First-principles data

According to ωB97M-V//ωB97X-D3(BJ), the gas-phase dissociative ionization e⁻ + MoO2(OiPr) → MoO2⁺ + OiPr + 2 e⁻ (remark: not checked against measurements) has a thermochemical threshold energy at 0 K of 13.14 eV.

According to r²SCAN-D4//ωB97X-D3(BJ), ReF₃⁺ formation from gas-phase ReF₄ (e⁻ + ReF₄ → ReF₃⁺ + F + 2e⁻) (remark: not checked against measurements) has a thermochemical threshold energy at 0 K of 13.65 eV.

At the PBE0-D3(BJ)//ωB97X-D3(BJ) level, the gas-phase dissociative ionization e⁻ + AlMe(NH2) → AlMe + NH2⁺ + 2 e⁻ (remark: not checked against measurements) shows a thermochemical threshold energy at 0 K of 14.12 eV.

According to CCSD(T)//ωB97X-D3(BJ), the gas-phase dissociative electron attachment e⁻ + AlMe(OtBu) → AlMe + OtBu⁻ (remark: not checked against measurements) has a thermochemical threshold energy at 0 K of 1.58 eV.

According to r²SCAN-D4//ωB97X-D3(BJ), the gas-phase dissociative electron attachment e⁻ + IrCp(CO)(PF3) → IrCp(PF3)⁻ + CO (remark: not checked against measurements) has a thermochemical threshold energy at 0 K of 1.48 eV.

According to PBE0-D3(BJ)//ωB97X-D3(BJ), the gas-phase ion-pair formation e⁻ + MoCl3Br → MoCl2Br⁺ + Cl⁻ + e⁻ (remark: not checked against measurements) has a thermochemical threshold energy at 0 K of 8.78 eV.

According to r²SCAN-D4//ωB97X-D3(BJ), the gas-phase dissociative ionization e⁻ + Zr(MeCp)Me(OMe) → ZrMe(OMe)⁺ + MeCp + 2 e⁻ (remark: not checked against measurements) has a thermochemical threshold energy at 0 K of 10.24 eV.

According to ωB97M-V//ωB97X-D3(BJ), the reaction InFCl₂(g) + e⁻ → InFCl⁻(g) + Cl(g) (remark: not checked against measurements) has a thermochemical threshold energy at 0 K of 0.41 eV.

According to CCSD(T)//ωB97X-D3(BJ), dissociative attachment (e + Ru(NH₂) → NH₂⁻ + Ru, gas phase) (remark: not checked against measurements; an atom's spin-orbit lowering may be too small) has a thermochemical threshold energy at 0 K of 1.92 eV.

According to PBE0-D3(BJ)//ωB97X-D3(BJ), the gas-phase dissociative electron attachment e⁻ + IrBr(CO)3 → Ir(CO)3⁻ + Br (remark: not checked against measurements) has a thermochemical threshold energy at 0 K of 0.89 eV.

According to CCSD(T)//ωB97X-D3(BJ), dissociative electron capture by gaseous WO₂(NH₂) to give WO(NH₂) + O⁻ (remark: not checked against measurements) has a thermochemical threshold energy at 0 K of 6.11 eV.

At the CCSD(T)//ωB97X-D3(BJ) level, TiHF₂⁺ formation from gas-phase TiHF₃ (e⁻ + TiHF₃ → TiHF₂⁺ + F + 2e⁻) (remark: not checked against measurements) shows a thermochemical threshold energy at 0 K of 14.99 eV.